Simulation summary

In2Al [C2/c] by r²SCAN -> resistivity–mean free path product along the worst axis 8.79 ×10⁻¹⁶ Ω m²
hexagonal Ti3Rh2Ga3 [P-62m, #189] by r²SCAN -> atomic volume 15.5 Å³ per atom
rhombohedral La2RhAl3 [R-3m, #166] by r²SCAN -> real relative permittivity (n² − k²) at 633 nm -5.3, imaginary dielectric function ε_2(633 nm) 23
monoclinic Cs2LaBiSe4 [P2/m, #10] by r2SCAN+SOC -> valence-band spin splitting Δ_v 0.00 meV, α (VB spin splitting) 0.00 eV Å, conduction-electron spin splitting 0.00 meV, spin-splitting coefficient α for conduction electrons 0.00 eV Å
monoclinic Zn3Mn3O8 [C2/m, #12] by HSE -> calculated band gap 1.46 eV
Sr6Si2NF [Fm-3m] by r2SCAN+rVV10 -> pressure coefficient of the band gap dE_g/dP -36.7 meV/GPa, calculated volume deformation potential of the band gap a_V 1.68 eV, calculated derivative of the smallest direct gap with respect to ln V 1.68 eV, bulk modulus 45.8 GPa
orthorhombic U2ZrS5 [Pnma, #62] by r²SCAN -> saturation magnetization 0.41 T, spin polarisation at the Fermi level 76 %
tetragonal Ti2Pt2Cu2ZnAl [P-4m2, #115] by r²SCAN -> shear modulus 39.1 GPa, Young modulus 109 GPa, Poisson's ratio ν 0.40, volumetric mass density 10.3 g/cm³, bulk modulus 177 GPa, A^U 6.1
orthorhombic BaSrSi4 [C222_1, #20] by r²SCAN -> lightness (L*) 79, a* coordinate in CIELAB color space -4, b* 3, chroma (C*_ab) 5
trigonal SrCaPd2P2 [P-3m1, #164] by r²SCAN -> lightness (L*) 75, a* coordinate in CIELAB color space -1, b* 9, chroma (C*_ab) 9
monoclinic Y3Pt7Ga4 [C2/m, #12] by r²SCAN -> number of electrons in occupied 4p states per Ga atom 2.3, E_F-referenced center of mass of the occupied Ga 4p partial DOS -3.79 eV
monoclinic Bi4V2O11 [P2_1/c, #14] by r²SCAN -> m_e* 1.30 mₑ